{"compound": "amorphous oxide with a metal composition of In:Ga:Zn = 2:1:3", "system": "O atom (bonded to 2 In and 2 Zn at 1.92 to 2.28 Å), pristine, quenched model 3", "method": "LAK on r²SCAN geometries", "remark": "such values missed their lab check; a learned potential made the glass", "quadrupole coupling C_Q of ¹⁷O [MHz]": 1.65}
{"compound": "gas-phase RhCl(CO)2 + HF → RhHClF(CO)2 oxidative addition transition state", "system": "reaction path with 2S+1 = 1", "method": "ωB97X-D3(BJ)", "magnitude of the imaginary frequency [cm-1]": 814, "Cl-H distance (additional bond between the two reactants) [Å]": 1.73, "Cl-H Mayer bond order (additional bond between the two reactants)": 0.36, "total Hirshfeld charge on the first reactant's atoms [e]": 0.32}
{"compound": "antiferrodistortive strontium titanate", "system": "Cd-for-Ti substitution, μ_tot(q = -1) = 1 μB, μ_tot(q = -2) = 0 μB", "method": "DD-r²SCAN", "remark": "one charge is never the lowest (negative U); depends on the cell's size; may include a distortion of the host itself; such barriers missed their lab check, and real ones can be far lower", "classical capture barrier from the configuration-coordinate curves (electron capture at charge -1) [eV]": 0.41}
{"compound": "TiCpCl3 adsorbed on Si-terminated C54-TiSi2(111) precovered with 13.9 H per nm²", "system": "lateral cell area: 1.36 nm²", "method": "optB88-vdW//rev-vdW-DF2", "remark": "the same calculation in rev-vdW-DF2 missed its lab check on clean surfaces; the surface itself rearranges; may include a further rebuilding of the surface", "adsorption energy (negative if bound) [eV]": -0.74, "change in adsorption energy from the clean surface (positive if weaker) [eV]": -0.02}
{"compound": "pseudomorphic Si0.5Ge0.5/Si(001)", "system": "Ge atom (bonded to 1 Si at 2.40 Å and 2 Ge at 2.45 to 2.60 Å; 2.1 Å from the defect's centre; 4.9 Å into the Si0.5Ge0.5 from the interface) at a Ge vacancy (charge 0; 3.5 Å into the Si0.5Ge0.5 from the interface) in a stack", "method": "r²SCAN ΔSCF on HSE06 geometries", "remark": "atoms' shifts narrowly missed their lab check; one small model of the interface", "core-level Ge 2p binding-energy shift (relative to the same atom without the defect) [eV]": -0.21}
{"compound": "SiH2I2* → SiHI2* + H* on NiSi(111) (Ni/Si-terminated) with 1.9 nm⁻² of preadsorbed acetylacetonate", "system": "1.54 nm² cell, acac: acetylacetonate", "method": "harmonic transition-state theory on RPBE//rev-vdW-DF2", "remark": "a lower path may have been missed; the saddle is mainly another motion than the bond's breaking; the reactant is unbound in this method, so this means little", "log10 of the forward rate constant in s⁻¹ (200 °C)": 9.3, "log10 of the forward rate constant in s⁻¹ (300 °C)": 9.8, "log10 of the forward rate constant in s⁻¹ (400 °C)": 10.2}
{"compound": "amorphous SiO2 with 4.1 OH per nm²", "system": "band of the bend of OH bonded to Si (the lower in wavenumber of 2 such; 2 modes per cell) at the reacting site before the step O-H* + O-HfBr3* → (O)2HfBr2* + HBr (earlier: HfBr4 binds at O-H and loses Br as HBr), 1.5 nm² cell", "method": "PBEsol", "remark": "not checked against measurements; one small patch, and a learned potential made the glass", "infrared intensity (per cell, field normal to the surface) [km/mol]": 13}
{"compound": "trigonal Al3 Ni2", "space_group": "P-3m1", "system": "migration of the N interstitial, fastest direction, in the (001) plane, at 1 bar N2, assuming a dilute solution and no compound formation", "method": "r²SCAN+rVV10 + harmonic transition-state theory on rescaled r²SCAN geometries and vibrations", "remark": "not checked against measurements; the lowest interstitial has a host atom off its site, which may take a high barrier to reach; in the undisturbed crystal it would dissolve less, bind to vacancies more strongly and perhaps move faster; the barrier within one plane is at rougher settings; one hop wasn't confirmed by a DFT saddle, so a barrier may be higher; reaching this path from the most stable site may cost more", "log10 of the permeability in atoms/(m s) (100 °C)": 0.5, "log10 of the permeability in atoms/(m s) (400 °C)": 8.0, "log10 of the permeability in atoms/(m s) (800 °C)": 11.5}
{"compound": "cubic dysprosium oxide", "space_group": "Ia-3", "system": "Ce-for-Dy substitution, substitutional 8a site bonded to 6 O, mean bond length at the site 2.28 Å, atoms exchanged with the pure elemental phases", "method": "rev-vdW-DF2 with HSE06 band edges", "remark": "the guest's 4f shell is frozen; not checked against measurements", "formation energy with Fermi level in mid gap [eV]": -0.21, "most stable charge with Fermi level in mid gap [e]": 1}
{"compound": "amorphous In-Ga-Zn oxide (In:Ga:Zn = 1:4:1)", "system": "O atom (bonded to 1 In and 2 Ga; 2.58 Å from the defect) at interstitial H (charge -1; as H on metal; nearest metals Ga at 1.5 Å, Ga at 2.6 Å, Ga at 2.6 Å, In at 2.9 Å and Zn at 3.2 Å)", "method": "LAK on r²SCAN geometries", "remark": "such values missed their lab check; a learned potential made the glass; usually not the lowest form at this charge; includes a lasting rearrangement of the glass", "quadrupole coupling C_Q of ¹⁷O [MHz]": 4.93}
{"compound": "SiHCl3 on Cl-terminated Si(111), all top-layer Si dangling bonds capped by Cl", "system": "intact molecule, surface coverage 0.87 nm^-2", "method": "r²SCAN+rVV10", "shortest nonbonded distance from adsorbate Cl to surface Cl [Å]": 3.69, "largest change in Si-Cl bond length on adsorption [Å]": 0.001, "largest change in Si-H bond length on adsorption [Å]": 0.000}
{"compound": "oxygen vacancy in amorphous In–Ga–Zn–O (In:Ga:Zn = 4:1:1)", "system": "6 sites averaged, 3 In and 1 Ga around the O site, E_F at the conduction band minimum, chemical potential referenced to ½O2", "method": "HSE06", "remark": "a learned potential made the glass; not checked against measurements", "formation energy (charge +2) [eV]": 2.68}
{"compound": "bare CaO(100)", "system": "reaction CaCl2* + pyridine(g) → CaCl2(py)* (py = pyridine) at a top Ca atom (originally bonded to 5 O), 1.37 nm² cell", "method": "rev-vdW-DF2//r²SCAN+rVV10", "remark": "not checked against measurements; a state may be metastable", "reaction energy of the ligand's uptake [eV]": -0.82}
{"compound": "the gas-phase oxidative addition MoCl4 + H2S → MoH(SH)Cl4", "method": "ωB97X-D3(BJ)", "remark": "a species has a lower, rearranged form; the bond is only partly broken in the product", "Hirshfeld charge on the Mo in the product [e]": 0.59}
{"compound": "SiH3(NMe2) adsorbed on fluorinated hexagonal La2O3(0001), with 15.0 F per nm²", "system": "intact molecule, surface coverage 0.83 nm^-2", "method": "HSE06-D3//r²SCAN+rVV10", "remark": "not checked against measurements; one of several forms of this termination; the surface is metastable, as it has a lower form", "adsorption energy (negative if bound) [eV]": -1.08}
{"compound": "hydroxylated m-ZrO2(-111) at a bridging OH coverage of 4.5 nm⁻²", "system": "Ru atom (bonded to 10 C) of intact adsorbed Ru(EtCp)2, adsorbate coverage of 0.75 per nm²", "method": "HSE06 ΔSCF on r²SCAN+rVV10 geometries", "remark": "its lab check passed, but had no case like this; its calibration, in a metal, may not carry over; less sure for a transition metal in a compound", "core-level Ru 3d5/2 binding energy (from the vacuum level of the adsorbate-free surface, calibrated to one measured line) [eV]": 285.05}
{"compound": "amorphous oxide with a metal composition of In:Ga:Zn = 2:3:1", "system": "O atom (neighbours Ga at 1.81 Å (which has 4 O), Ga at 1.97 Å (6 O), In at 2.16 Å (6 O)), quenched sample no. 4, free of defects, convolved with a 1 eV broadening function, energies calibrated on the observed peak of ZnO", "method": "r²SCAN with half a core hole", "remark": "not checked against measurements; a learned potential made the glass", "peak cross-section of the O K-edge absorption (1st of 2 peaks) [Mb]": 0.98, "peak cross-section of the O K-edge absorption (2nd of 2 peaks) [Mb]": 1.13}
{"compound": "surface reaction Pt(CH2CHCH2)(ads) + H(ads) → Pt(ads) + CH3CHCH2(ads) on Pt(111)", "method": "harmonic transition-state theory on rev-vdW-DF2", "remark": "this method missed its lab check on barriers; the saddle is only one stage's, and another may be higher; DFT didn't follow the whole path", "log10 of the forward rate constant in s⁻¹ (200 °C, per site at unit coverages)": 2.5, "log10 of the forward rate constant in s⁻¹ (300 °C, per site at unit coverages)": 4.3, "log10 of the forward rate constant in s⁻¹ (400 °C, per site at unit coverages)": 5.6, "log10 of the backward rate constant in s⁻¹ (300 °C, per site at unit coverages)": 9.6}
{"compound": "hydroxylated α-Al2O3(0001), with 15.3 bridging OH per nm²", "system": "N atom (in a molecule with no bond to the surface; bonded to 2 C and Ta; N-C 1.44 to 1.45 Å, N-Ta 2.03 Å; one of 4 alike) of intact adsorbed Ta(NMe2)5, coverage 0.73 per nm²", "method": "r²SCAN+rVV10", "height above the adsorbate-free surface's top heavy atom [Å]": 4.1}
{"compound": "the reaction AlHI2* → AlI2* + H* on Al/Cu-terminated η2-CuAl(001) (axes b < c < a)", "method": "harmonic transition-state theory on RPBE//rev-vdW-DF2", "log10 of the forward rate constant in s⁻¹ (200 °C)": 5.9, "log10 of the forward rate constant in s⁻¹ (300 °C)": 7.2, "log10 of the forward rate constant in s⁻¹ (400 °C)": 8.2, "log10 of the backward rate constant in s⁻¹ (300 °C, per site at unit coverages)": 8.7, "log10 of the reaction probability per collision from the gas (300 °C)": 0.0}
{"compound": "the reaction NH3* + Br* → NH2* + HBr* on Si-terminated HfSi(210) (axes b < c < a)", "method": "r²SCAN+rVV10//rev-vdW-DF2", "remark": "not checked against measurements", "reaction energy (each species adsorbed separately) [eV]": 1.83}
{"compound": "distorted-rutile niobium dioxide", "space_group": "I41/a", "system": "Ta interstitial", "method": "HSE06", "remark": "this charge state isn't settled", "distance from the Ta atom to its nearest neighbour, O (charge +3) [Å]": 2.11, "distance from the Ta atom to its nearest neighbour, O (charge +1) [Å]": 2.11}
{"compound": "aqueous cleavage of the Si-Si bond of SiH(OSiH3)(SiH3)-SiH3 (a cluster model of silicon's native oxide) by water (helped by H3PO4)", "system": "3 additional explicit H₂O, etchant at 1 mol L⁻¹, associative reaction path", "method": "LC-ωPBE-D3(BJ)/SMD//B3LYP-D4", "remark": "this method missed its lab check", "Gibbs energy of the reactant complex relative to the separated reactants (25 °C) [kJ/mol]": 22.5, "Gibbs energy of the first transition state relative to the separated reactants (Si-O forms and H transfer, 25 °C) [kJ/mol]": 114.8, "Gibbs energy of the first intermediate relative to the separated reactants (adduct, 25 °C) [kJ/mol]": 103.4, "Gibbs energy of the second transition state relative to the separated reactants (Si-Si breaks, 25 °C) [kJ/mol]": 134.6, "Gibbs energy of the second intermediate relative to the separated reactants (with the bond broken and a new group on the center, 25 °C) [kJ/mol]": 98.5, "Gibbs energy of the product complex relative to the separated reactants (25 °C) [kJ/mol]": -67.9}
{"compound": "a Ti vacancy in a stack of monoclinic HfO2(010) between TiN(001) electrodes with 7.5 more O per nm²", "system": "in the electrode's outer plane at interface 1, at a site bonded to 5 N + 1 O, 9.4×10¹³ per cm²", "method": "r2SCAN", "remark": "one site in one model; includes another atom's leaving its site; includes a wider rearrangement of the stack; not checked against measurements", "formation energy at the electrode's Fermi level (against hcp Ti) [eV]": 4.46}